(1 0 0)-oriented tetragonal NbFeGe2 surface [No. 129], 5.4 Å film | HSE06 (remark: doubtful: it includes the strain energy of another functional's geometry) | surface energy per unit area: 2.1 J m⁻²
trigonal RhTeBr [No. 156], sheet, 1 layer | HSE06+D3(BJ) (remark: doubtful: it includes the strain energy of another functional's geometry) | formation enthalpy: -0.6 eV atom⁻¹
(10-10)-oriented hexagonal AgTaS2 surface [No. 194], 11.4 Å film | r2SCAN+D3(BJ)-ATM (remark: doubtful: it includes the strain energy of another functional's geometry) | surface energy per unit area: 1.2 J m⁻²
hexagonal Sc10As3Se3 [No. 189], neutral vacancy on the selenium sublattice (VSe), 32-atom cell, from the pure elements | MS-PBEl (remark: doubtful: it includes the strain energy of another functional's geometry) | E_form: 4.1 eV
tetragonal SnIn3Au2 [No. 115], neutral vacancy on the indium sublattice (VIn) (site 1 of 3), 24-atom cell, from the pure elements | SevenNet-0 (machine-learned potential) | E_form: 0.5 eV
Y2RuNi [P4/mmm] | GGA-PBEsol | average DOS within approximately ±0.4 eV of the Fermi level: 0.467 states/eV per atom
Ti6WIr5 [Cmmm], (010) surface, 12.9 Å film | r²SCAN | E_vac − E_F: 4.5 eV
trigonal BiMgRbCl6 [No. 149] | r²SCAN | a-axis length: 6.818 Å | c: 7.203 Å
Fe4Rh5Zn [P4/mmm], (110) surface, 4.2 Å film | GGA-PBEsol | surface energy per unit area: 2.2 J m⁻²
cubic CuScCa2O6 [No. 225] | MS-PBEl | average DOS within approximately ±0.4 eV of the Fermi level: 0.360 states/eV per atom
(11-20)-oriented rhombohedral ZnAgAu2 surface [No. 166], 5.8 Å film | GGA-PBEsol | E_vac − E_F: 4.6 eV
(1 1 0)-oriented tetragonal AlCu3Co surface [No. 107], 3.8 Å film | HSE06 | E_vac − E_F: 4.5 eV
tetragonal InRh2Mg [No. 123], neutral vacancy on the indium sublattice (VIn), 32-atom cell | r2SCAN+SOC | average DOS within approximately ±0.4 eV of the Fermi level: 0.494 states/eV per atom
hexagonal Fe6Ge2P [No. 189], neutral vacancy on the iron sublattice (VFe) (13-fold site), 27-atom cell | OFR2 | average DOS within approximately ±0.4 eV of the Fermi level: 0.602 states/eV per atom | spin polarization ratio near the Fermi energy: -63.78 % | total spin magnetic moment of the cell: 32.69 μB | largest single-site spin moment (m_max): 2.448 μB
cubic Laves phase Cr2Nb, lead incorporated on the niobium sublattice (PbNb), 1 in 8 | r²SCAN | substitution energy: 1.5 eV
CaAl4 [I4/mmm], La substituting for Ca, 1 in 9 | r2SCAN+SOC | average DOS within approximately ±0.4 eV of the Fermi level: 0.320 states/eV per atom